DFT results

compound; space group; system; method; remark; result
the gas-phase ligand exchange SnCl4 + Al(CH3)3 → Sn(CH3)Cl3 + Al(CH3)2Cl; -; -; CCSD(T)//ωB97X-D3(BJ); "not checked against measurements; its basis overbinds saddles with such heavy atoms, so the barrier is probably too low"; ΔH‡(298 K) relative to separated reactants on the singlet surface -6.7 kJ mol⁻¹
α-cristobalite SiO2(101) surface with 4.9 single silanol groups per nm²; -; "C atom (bonded to 3 H and C; one of 6 alike) of intact adsorbed Al(iBu)3, at a coverage of 0.61/nm²"; r2SCAN on r2SCAN+rVV10 geometries; -; "ground-state Bader charge of C 0.02 e; Q_Bader of C (final state, incl. core-hole charge) -1.11 e; change in adsorbate Bader electron population from the ground state to the core-hole state (overestimates electron transfer) 0.04; full span of initial-state C 1s XPS shifts within the set of like atoms (highest − lowest) 0.71 eV"
monoclinic HfO2(001) film with Ti3AlC(001) top and bottom electrodes; -; "Hf atom (bonded to 5 O at 2.03 to 2.35 Å and 1 Al at 3.03 Å; bonded to the added O; 2.6 Å into the monoclinic HfO2(001) from the electrode's outer plane) at interstitial O (2.1 Å into the monoclinic HfO2(001) from the electrode's outer plane) in a stack"; LAK ΔSCF on r2SCAN geometries; "atoms' shifts narrowly missed their lab check; one small model of the interface; includes a wider rearrangement of the stack; the stack's own moments are left out; without the defect, a final state screened by an electron from the metal, up to 1 eV under the poorly screened one; a final state screened by an electron from the metal, up to 1 eV under the poorly screened one; the frozen core made Hf's shifts 21% too large in test molecules"; Hf 4f binding energy shift with respect to the same atom without the defect 0.11 eV
reaction Ru(C2H5)Cp(CO)2* → Ru(C2H5)Cp(CO)* + CO* on Ru(0001) precovered with 5.0 C2H5 per nm²; -; supercell area of 1.59 nm²; RPBE//rev-vdW-DF2; "the layer rearranges into a higher form than its reference, and a lower one may exist; the search may have missed a lower arrangement of the layer; the reactant is unbound in this method, so this means little"; transition-state energy relative to the adsorbed reactant 0.54 eV
wurtzite AlN; P63mc; Ru on Al's site, in its lowest form at each charge; DD-r2SCAN; not checked against measurements; "lowest eigenvalue of the elastic dipole tensor in charge state +1, with the Fermi level at the VBM (positive for lattice expansion) 3.1 eV; intermediate principal value of the force dipole tensor (elastic dipole, positive for dilation of the crystal) in the +1 charge state, E_F at the valence band top 3.1 eV; highest principal component of the elastic dipole tensor, P_max (charge state +1, Fermi level at the valence band maximum, positive for expansion of the host) 7.6 eV"
polar orthorhombic (Pca21) Hf0.5Zr0.5O2 with Ga on 6.25% of the cation sites and compensating vacancies on 1.56% of the O sites; -; ε = +1% (biaxial), (001) film, Hf15Zr15Ga2O63 SQS supercell, uniform P reversal along the tetragonal-mediated path; LDA; "the same calculation in r2SCAN+rVV10 missed its lab check; the tetragonal structure is distorted; real films switch at far lower fields"; "intrinsic switching field from the maximum slope of the energy path, forward 7.3 MV/cm; homogeneous-switching coercive field from the path's steepest slope, backward 4.9 MV/cm"
amorphous Zr2Al2O7; -; reaction Zr-O + HF → Zr-F + H-O of one molecule with one Zr-O bond, at one 2.12 Å bond picked for a low transition state, with the attacked Zr bonded to 6 O, and the leaving O to 2 Al and 1 Zr at angles of 108° and 130° to the bond, in the product; r2SCAN+rVV10; "a learned potential made the glass; other bonds change too; the molecule falls apart with no barrier; the attacked bond doesn't fully break"; "q_Bader(attacked Zr) 2.67 e; Bader charge on the leaving O atom -1.48 e; Bader charge of the fluorine from the molecule -0.82 e; net Bader charge on the transferring H 0.65 e"
clean C54-TiSi2(001) slab; -; "C atom (bonded to 3 H and Ga, and to Ti of the surface; one of 2 alike) of intact adsorbed GaMe3, at a coverage of 0.64/nm²"; r2SCAN ΔSCF on r2SCAN+rVV10 geometries; "not checked against measurements; the thin slab distorts; the surface is metastable, as it has a lower form; at best metastable, as a reacted form is lower"; "C 1s core-level shift relative to C bonded to 3 H and Ga in gas-phase GaMe3, with the work function of the adsorbate-free surface added -1.81 eV; initial-state part of the C 1s shift (relative to C bonded to 3 H and Ga in gaseous GaMe3, after adding the adsorbate-free surface's work function) 0.73 eV; final-state (screening) part of the C 1s shift (relative to C bonded to 3 H and Ga in gaseous GaMe3, after adding the adsorbate-free surface's work function) -2.54 eV"
B20 ruthenium monosilicide; -; point defect Mo_i, best-case growth conditions for incorporation, μ_Mo = -0.06 eV with the elemental standard state as zero; r2SCAN with HSE06 band edges; "an unsure finite-size correction; a lower state may be missing; not checked against measurements"; "E_form at the VBM (q = +3) 5.86 eV; E_form at the VBM (q = +2) 6.10 eV; formation energy with the Fermi level at midgap 6.84 eV"
β-gallium sesquioxide; -; point defect Na_Ga, charge -1, spin 1/2, on the Ga site with 6 O at a mean 2.00 Å, about C1 symmetry, nucleus: O with 2 Ga at 1.77 to 1.78 Å and 1 Na at 2.11 Å, 3.18 Å from the atom with the most spin; r2SCAN on HSE06 geometries; -; spin density integrated over the atom's Voronoi cell 0.047 electrons
cubic elemental silicon; Fd-3m; indium replacing silicon at the intrinsic stacking fault on the (111) plane, q = 0, impurity together with the carrier it contributes, as at high dopant concentration; r2SCAN (VASP); -; defect relaxation volume away from the fault, in the bulk-like region 11.2 Å³
gaseous HfCpF3⁺; -; doublet, cation of: (cyclopentadienyl)trifluorohafnium; ωB97X-D3(BJ); -; zero-point vibrational energy (ZPVE) 2.393 eV
bare Co(0001); -; "Cl atom (in Cl2MoO; bonded to Mo) of the adsorbed product of the step MoO2Cl2 → MoOCl2* + O*, coverage 1.19 per nm²"; r2SCAN ΔSCF on r2SCAN+rVV10 geometries; "not checked against measurements; the product may have lower forms"; "Cl 2p3/2 XPS chemical shift referenced to Cl bonded to Mo in the free MoO2Cl2 molecule after addition of the adsorbate-free surface's work function -3.35 eV; initial-state term of ΔE_B(Cl 2p3/2) relative to Cl attached to Mo in MoO2Cl2 gas, after adding the work function Φ of the adsorbate-free surface -0.74 eV; Cl 2p3/2 BE shift due to final-state effects, referenced to Cl bound to Mo in MoO2Cl2 vapor (WF of the adsorbate-free surface added to the BE) -2.61 eV"
clean Mo(110); -; C atom (bonded to 3 C, and to Mo of the surface) of intact adsorbed benzaldehyde, at a coverage of 0.89/nm²; r2SCAN ΔSCF on r2SCAN+rVV10 geometries; its lab check passed, but had no case like this; E_B(C 1s) (E_F = 0, calibrated to one experimental line) 284.57 eV
the Σ9 (114)[1-10] symmetric tilt grain boundary in bcc W; -; pulled along its normal at 0 K with the lateral lattice held, 34-site bicrystal 4.5 Å across at its narrowest with boundaries 13 Å apart, 520 eV cutoff, strain counted from the clean bicrystal's length, tension positive; RPBE; -; "normal stress at 0% strain -0.3 GPa; normal stress at 3% strain 10.6 GPa; normal stress at 6% strain 19.4 GPa; normal stress at 9% strain 26.2 GPa; normal stress at 12% strain 30.4 GPa; normal stress at 13.5% strain 31.1 GPa"
pristine TiN(100); -; reaction C6H6 → C6H5* + H* (by C-H scission, with the H going to the surface's N), 1.16 nm² supercell, gas pressure 10 Pa; transition-state theory on rev-vdW-DF2//r2SCAN+rVV10; "this method missed its lab check on sticking probabilities; its electronic state is in doubt; with estimated vibrations"; lg(k/s⁻¹) for the reaction starting from the adsorbed state, 250 °C -0.2
Al8Mo3; C2/m; interstitial Al, cell with β = 101°; PBEsol + defect scattering theory; "not checked against measurements; only the initial slope, as a whole at.% may add far less; may not be converged with the cell's size; a host atom left its site as it relaxed; another form has nearly the same energy"; Tr(Δρ_0)/(3c) (c → 0) 16600 μΩ cm per at.%
H_i in a-In-Ga-Zn-O (In:Ga:Zn = 2:2:1); -; -; HISS; "a learned potential made the glass; not checked against measurements; some of its traps are shallow in r2SCAN, and may ionise in a larger cell"; std. dev. across sites of the relative energy of OH with two neighboring trapped electrons vs. the hydride (charge -1) 0.41 eV
amorphous In-Ga-Zn oxide (In:Ga:Zn = 4:2:3); -; "O atom (bonded to 2 In and 2 Zn; 3.64 Å from the defect) at interstitial H (charge -1; as a hydroxyl; nearest metals Ga at 2.4 Å, Zn at 2.6 Å, Zn at 2.8 Å, In at 2.9 Å and Ga at 3.0 Å)"; LAK on r2SCAN geometries; "such values missed their lab check; a learned potential made the glass; metals trap two of the electrons, and in HSE06 such forms are almost never as stable as charge +1"; ¹⁷O NMR quadrupolar coupling parameter C_Q 2.77 MHz
the reaction TiCpCl3* + H* → TiCl3* + CpH* on Al-terminated γ-TiAl(110); -; -; harmonic transition-state theory on RPBE//rev-vdW-DF2; "may include the slab's own magnetism; the path may rise further; only an estimate, as no saddle converged"; "log10(k_f/s⁻¹) at 200 °C, per site at unit coverages -1.8; log10(k_f/s⁻¹) at 300 °C, per site at unit coverages 0.6; log10(k_f/s⁻¹) at 400 °C, per site at unit coverages 2.3; log10 of the reverse rate constant in s⁻¹ at 300 °C, per site at unit coverages 6.7"
third intermediate in the aqueous cleavage of the Si-O bond of Si(NH2)2(OH)-OSiH3 (a cluster model of silicon oxynitride) by water; -; "3 further explicit waters, in pure water, associative path; at this point: adduct"; ωB97M-V/SMD//B3LYP-D4; -; "Si–O(leaving group) Wiberg bond index 0.56; IAO atomic charge at the Si centre 1.79 e; net atomic charge of the leaving O from IAO population analysis -1.04 e"
aqueous cleavage of the P-O bond of [PH(O)2-OCH2CH3]⁻ by OH⁻; -; 3 extra explicit H2O, [etchant] = 1 M, associative pathway; r2SCAN-D4/SMD//B3LYP-D4; "this method missed its lab check; continuum solvation is poor at so high a charge"; "Gibbs free energy barrier at 25 °C (largest rise from the reactants or any preceding minimum) 113.6 kJ mol⁻¹; log10 of the reaction rate per bond in 1/s from the Eyring equation at 25 °C with 1 M etchant -7.1"
a-InGaZnO4 model prepared by cooling at 3 K/ps; -; "O atom (bonded to 1 In, 1 Ga and 1 Zn; 3.90 Å from the defect) at interstitial H (charge +1; as a hydroxyl; nearest metals Ga at 2.3 Å, Ga at 2.6 Å, In at 2.8 Å, In at 3.1 Å and In at 3.1 Å)"; LAK on r2SCAN geometries; "such values missed their lab check; a learned potential made the glass"; ¹⁷O NMR quadrupolar coupling parameter C_Q 4.28 MHz
amorphous Si2N2O with 1.7 NH2, 3.4 OH and 3.4 NH per nm²; -; recoil ejection of OH from the surface, single 7.624 eV recoil event, entire OH fragment knocked perpendicularly away from the surface, initially held by 1 O–Si bond with its O atom 1.02 Å lower than the highest atom, lateral cell area 1.18 nm², 0 K; r2SCAN molecular dynamics; a learned potential made the glass; "peak restoring force on the OH group 4.16 eV/Å; outward normal displacement Δz of OH at the force maximum 0.68 Å; OH desorption angle, measured from the normal as it comes clear 39 °; in-plane translational energy of OH on leaving the surface 0.37 eV; rovibrational kinetic energy of OH as it clears the surface 0.04 eV; slab KE as the OH fragment clears the surface 0.30 eV"
two-atom system of uncharged Cr and Ag in free space; -; lowest state identified, atoms colliding head-on, vs. initial relative kinetic energy; scalar-relativistic PBE0; not checked against measurements; "r_min at 1 eV 1.975 Å; r_min at 3 eV 1.834 Å; r_min at 10 eV 1.598 Å; r_min at 30 eV 1.344 Å; r_min at 100 eV 1.055 Å; r_min at 300 eV 0.818 Å"
Si–O bond-breaking reaction of the SiO2 model cluster Si(OSiH3)2(OH)-OSiH3 with HF and AcOH in water; -; associative route in 1 M pre-associated etchant with 3 extra explicit solvent waters, an alternative to the lowest-lying route located; ωB97M-V/SMD//B3LYP-D4; this method missed its lab check; Gibbs free energy barrier at 25 °C (largest rise from the reactants or any preceding minimum) 50.1 kJ mol⁻¹
clean Si(001)-2×1, with one Sb atom in the nearest like top site that isn't bonded to the site; -; reaction PH3(g) → PH2* + H* (dissociative adsorption) at the two atoms of one dimer (bare Si and bare Si), 2.36 nm² cell; rev-vdW-DF2//r2SCAN+rVV10; "r2SCAN+rVV10 missed its lab check on barriers; the adsorbed state is at another site"; E_a from the adsorbed state 0.71 eV
a free-standing (111) film of 5 cation layers cut from monoclinic (P21/c) ZrO2; -; with 2 H2O taken up on each face per 49 Å² cell; r2SCAN+rVV10; "not checked against measurements; sensitive to the arrangement of H; the k-mesh can miss a band edge"; E_ea relative to the bulk conduction-band edge (mean of both sides) 2.71 eV
monoclinic scandium aluminum nitride (ScAl7N8); Cm; point defect As_i, ordered alloy; G₀W₀@r2SCAN + r2SCAN relaxation energies; "a lower state may be missing; the host's gap may be too narrow; not converged with the cell's size; not checked against measurements"; trap level E_t − E_v (0/-) 3.80 eV
5-layer stack of WSe2 in AbA BcB CbC AcA CbC stacking; -; sites labeled bottom to top, uppercase for anions and lowercase for cations; rev-vdW-DF2 with spin-orbit coupling; not checked against measurements; "E_CBM(0.56 Γ→K) − E_vac (top side) -4.126 eV; contribution of layer 1 from the bottom to the conduction band minimum 1 %; contribution of layer 2 from the bottom to the conduction band minimum 8 %; contribution of layer 3 from the bottom to the conduction band minimum 31 %; contribution of layer 4 from the bottom to the conduction band minimum 44 %; contribution of layer 5 from the bottom to the conduction band minimum 16 %"
two-atom system of uncharged Cu and Cd in free space; -; lowest state found, E(AB) − E(A) − E(B); scalar-relativistic r2SCAN; not checked against measurements; "interatomic potential at 0.3 Å 8713.2 eV; interatomic potential at 0.35 Å 5850.9 eV; interatomic potential at 0.4 Å 4071.5 eV; interatomic potential at 0.45 Å 2937.5 eV; interatomic potential at 0.5 Å 2113.2 eV; interatomic potential at 0.6 Å 1109.9 eV"
HfAl2O5 in non-crystalline form; -; one H2O molecule; PBE0-D3(BJ) on r2SCAN+rVV10 geometries; "not checked against measurements; a learned potential made the glass; for the intact gas, which may also react with the glass; in some cells counted from a lower form of the glass"; median over 5 cells of the minimum solution energy (relative to the free gas, negative if bound) -0.48 eV